First-principles data

Q: What does rVV10 give for CuAgSe4O10 (P-1)?
A: The total magnetic moment per atom is 0.00 Bohr magnetons per atom.